Simulation summary

compound; functional; remark; adsorption energy from the free atom (negative if bound) [eV]
single Ru atom adsorbed on the Cu(110) surface at a biaxial tensile strain of 3%; r2SCAN+rVV10; "this method missed its lab check on metal adatoms; the adatom is metastable, as it's lower once it enters or rearranges the surface"; -4.450
a single Mo adatom on Ru(0001) with In in a quarter of its top layer; PBEsol; "the same calculation in r2SCAN+rVV10 missed its lab check on metal adatoms; the added element's arrangement is assumed"; -6.024